DFT results

When GaSeF [C2/m] is calculated with SevenNet-l3i5+D3(BJ) (machine-learned potential), the enthalpy of formation is -1.43 eV atom⁻¹.
We ran r²SCAN on TeO3 (tellurium trioxide) [P6322] and found that its lowest q = 0 optical phonon frequency ν_opt (minus sign if imaginary) is 224.1 1/cm, its lattice thermal conductivity (κxx + κyy + κzz)/3 at 300 K is 46.11 W/m·K, its lattice contribution to the thermal conductivity normal to the c axis at 300 K is 33.23 W/m·K, its κL along the c axis at 300 K is 71.88 W/m·K and its lattice thermal conductivity (κxx + κyy + κzz)/3 at 300 K with one isotope per element is 48.08 W/m·K.
When HgNa3F6 [R3] (at 4 GPa) is calculated with r²SCAN (remark: doubtful: the average over energy may be far from the value at the Fermi level itself, and can even change the other way), the average DOS within approximately ±0.2 eV of the Fermi level is 0.999 states/eV per atom.
When Zn2BeMgO4 [P3m1] is calculated with PBEsol, the hole effective mass mh* harmonically averaged over directions is 1.006 m_e, the G_Hill is 20.55 GPa, the Young's modulus E in the Hill approximation is 58.85 GPa, the elastic stiffness c11 is 157.0 GPa and the elastic stiffness c12 is 146.6 GPa.